Simulation summary

MnN [P-1, No. 2]; r2SCAN meta-GGA; electron DOS mass mde 1.7 m0; effective density of states in the conduction band at 300 K 5.7e+19 cm⁻³; energy of the next same-spin conduction band above the lowest conduction band 0.15 eV; hole effective mass mh* 1.3 m0; hole density-of-states effective mass 3.5 m0; effective density of states at the valence band edge at 300 K 1.6e+20 cm⁻³
Cs5SbS4Br2 [Amm2, No. 38]; r2SCAN+rVV10; electron DOS mass mde 2.8 m0; effective density of states in the conduction band at 300 K 1.2e+20 cm⁻³; energy separation to the next conduction band 1.00 eV; hole effective mass mh* 4.9 m0; hole density-of-states effective mass 13 m0; effective density of states at the valence band edge at 300 K 1.2e+21 cm⁻³
VAt2 [P-3m1, No. 164]; r2SCAN+rVV10; electron DOS mass mde 5.4 m0; effective density of states in the conduction band at 300 K 3.2e+20 cm⁻³; energy of the next same-spin conduction band above the lowest conduction band 0.02 eV; hole effective mass mh* 6.4 m0; hole density-of-states effective mass 6.0 m0; effective density of states at the valence band edge at 300 K 3.7e+20 cm⁻³
C10H10Cl2CoN2O2 [C2/c, No. 15]; r2SCAN+rVV10; electron DOS mass mde 5.9 m0; effective density of states in the conduction band at 300 K 3.6e+20 cm⁻³; energy of the next same-spin conduction band above the lowest conduction band 0.00 eV; absolute energy difference between the majority- and minority-spin conduction band edges 0.57 eV; hole effective mass mh* 13 m0; hole density-of-states effective mass 8.6 m0
Y2Se3 [P2_1/m, No. 11]; r2SCAN+rVV10; electron DOS mass mde 1.7 m0; effective density of states in the conduction band at 300 K 5.4e+19 cm⁻³; energy separation to the next conduction band 0.47 eV; hole effective mass mh* 1.1 m0; hole density-of-states effective mass 2.5 m0; effective density of states at the valence band edge at 300 K 1e+20 cm⁻³
antifluorite Na2Te; r2SCAN+rVV10; electron DOS mass mde 0.24 m0; effective density of states in the conduction band at 300 K 2.9e+18 cm⁻³; energy separation to the next conduction band 3.53 eV; hole effective mass mh* 1.7 m0; hole density-of-states effective mass 6.3 m0; effective density of states at the valence band edge at 300 K 3.9e+20 cm⁻³
Cs2Y2ZrSe6 [C2/m]; r2SCAN+rVV10; electron DOS mass mde 0.98 m0; effective density of states in the conduction band at 300 K 2.4e+19 cm⁻³; energy separation to the next conduction band 0.27 eV; hole effective mass mh* 0.70 m0; hole density-of-states effective mass 1.7 m0; effective density of states at the valence band edge at 300 K 5.7e+19 cm⁻³
AgRb3Cs4F8 [C2/m, No. 12]; r2SCAN meta-GGA; electron DOS mass mde 0.63 m0; effective density of states in the conduction band at 300 K 1.3e+19 cm⁻³; energy separation to the next conduction band 1.25 eV; hole effective mass mh* 17 m0; hole density-of-states effective mass 17 m0; effective density of states at the valence band edge at 300 K 1.8e+21 cm⁻³
K3Np(PO4)2 [P21/m]; r2SCAN meta-GGA; electron DOS mass mde 11 m0; effective density of states in the conduction band at 300 K 8.9e+20 cm⁻³; energy of the next same-spin conduction band above the lowest conduction band 0.00 eV; absolute energy difference between the majority- and minority-spin conduction band edges 0.78 eV; hole density-of-states effective mass 21 m0; effective density of states at the valence band edge at 300 K 2.4e+21 cm⁻³
MoBe2CsF8 [R-3, No. 148]; r2SCAN+U; electron DOS mass mde 30 m0; effective density of states in the conduction band at 300 K 4.2e+21 cm⁻³; energy of the next same-spin conduction band above the lowest conduction band 0.00 eV; absolute energy difference between the majority- and minority-spin conduction band edges 0.14 eV; hole density-of-states effective mass 23 m0; effective density of states at the valence band edge at 300 K 2.8e+21 cm⁻³
Fr4ICl3 [Cmmm]; r2SCAN+rVV10; electron DOS mass mde 0.35 m0; effective density of states in the conduction band at 300 K 5.2e+18 cm⁻³; energy separation to the next conduction band 0.74 eV; hole effective mass mh* 4.0 m0; hole density-of-states effective mass 5.7 m0; effective density of states at the valence band edge at 300 K 3.5e+20 cm⁻³
C15H18O3S [P2_1, No. 4]; r2SCAN+rVV10; electron DOS mass mde 8.3 m0; effective density of states in the conduction band at 300 K 6e+20 cm⁻³; energy separation to the next conduction band 0.00 eV; hole effective mass mh* 4.9 m0; hole density-of-states effective mass 4.3 m0; effective density of states at the valence band edge at 300 K 2.3e+20 cm⁻³
AcNaSe2 [I4_1/amd, No. 141]; r2SCAN+rVV10; electron DOS mass mde 1.4 m0; effective density of states in the conduction band at 300 K 4e+19 cm⁻³; energy separation to the next conduction band 0.00 eV; hole effective mass mh* 1.3 m0; hole density-of-states effective mass 3.9 m0; effective density of states at the valence band edge at 300 K 1.9e+20 cm⁻³
Ga2GeTe4 [I-4, No. 82]; r2SCAN+rVV10; electron DOS mass mde 0.47 m0; effective density of states in the conduction band at 300 K 8e+18 cm⁻³; energy separation to the next conduction band 0.48 eV; hole effective mass mh* 0.51 m0; hole density-of-states effective mass 1.7 m0; effective density of states at the valence band edge at 300 K 5.8e+19 cm⁻³
Al2O3 [P21/c]; r2SCAN meta-GGA; electron DOS mass mde 0.39 m0; effective density of states in the conduction band at 300 K 6.1e+18 cm⁻³; energy separation to the next conduction band 1.16 eV; hole effective mass mh* 3.4 m0; hole density-of-states effective mass 8.2 m0; effective density of states at the valence band edge at 300 K 5.9e+20 cm⁻³
MgMn2O9P2 [Pnma, No. 62]; r2SCAN+U; electron DOS mass mde 2.1 m0; effective density of states in the conduction band at 300 K 7.6e+19 cm⁻³; energy of the next same-spin conduction band above the lowest conduction band 0.00 eV; absolute energy difference between the majority- and minority-spin conduction band edges 2.26 eV; hole effective mass mh* 2.9 m0; hole density-of-states effective mass 4.7 m0
C7H9ClN4O4S [P-1, No. 2]; r2SCAN+rVV10; electron DOS mass mde 2.6 m0; effective density of states in the conduction band at 300 K 1.1e+20 cm⁻³; energy separation to the next conduction band 0.21 eV; hole effective mass mh* 19 m0; hole density-of-states effective mass 16 m0; effective density of states at the valence band edge at 300 K 1.6e+21 cm⁻³
Pd3K2Se4 [Fddd, No. 70]; r2SCAN+rVV10; electron DOS mass mde 2.2 m0; effective density of states in the conduction band at 300 K 8e+19 cm⁻³; energy separation to the next conduction band 0.20 eV; hole effective mass mh* 1.8 m0; hole density-of-states effective mass 2.8 m0; effective density of states at the valence band edge at 300 K 1.2e+20 cm⁻³
BaP2 [Pc, No. 7]; r2SCAN+rVV10; electron DOS mass mde 0.59 m0; effective density of states in the conduction band at 300 K 1.1e+19 cm⁻³; energy separation to the next conduction band 0.33 eV; hole effective mass mh* 0.96 m0; hole density-of-states effective mass 1.1 m0; effective density of states at the valence band edge at 300 K 2.8e+19 cm⁻³
SnPdCa2O6 [P2_1/c, No. 14]; r2SCAN meta-GGA; electron DOS mass mde 4.1 m0; effective density of states in the conduction band at 300 K 2.1e+20 cm⁻³; energy separation to the next conduction band 0.00 eV; hole effective mass mh* 2.3 m0; hole density-of-states effective mass 4.2 m0; effective density of states at the valence band edge at 300 K 2.2e+20 cm⁻³
calcite LuBO3 [R-3c, No. 167]; r2SCAN meta-GGA; electron DOS mass mde 0.48 m0; effective density of states in the conduction band at 300 K 8.3e+18 cm⁻³; energy separation to the next conduction band 1.18 eV; hole effective mass mh* 1.6 m0; hole density-of-states effective mass 3.5 m0; effective density of states at the valence band edge at 300 K 1.6e+20 cm⁻³
BeHgTe2 [Pmc2_1, No. 26]; r2SCAN+rVV10; electron DOS mass mde 0.49 m0; effective density of states in the conduction band at 300 K 8.7e+18 cm⁻³; energy separation to the next conduction band 0.00 eV; hole effective mass mh* 0.38 m0; hole density-of-states effective mass 0.56 m0; effective density of states at the valence band edge at 300 K 1.1e+19 cm⁻³
NpScAgSe4 [Imma, No. 74]; r2SCAN+rVV10; electron DOS mass mde 14 m0; effective density of states in the conduction band at 300 K 1.2e+21 cm⁻³; energy of the next same-spin conduction band above the lowest conduction band 0.00 eV; hole effective mass mh* 2.1 m0; hole density-of-states effective mass 2.0 m0; effective density of states at the valence band edge at 300 K 7.3e+19 cm⁻³
Ba2HI2Cl [P-4m2, No. 115]; r2SCAN+rVV10; electron DOS mass mde 0.55 m0; effective density of states in the conduction band at 300 K 1e+19 cm⁻³; energy separation to the next conduction band 0.53 eV; hole effective mass mh* 2.7 m0; hole density-of-states effective mass 5.8 m0; effective density of states at the valence band edge at 300 K 3.5e+20 cm⁻³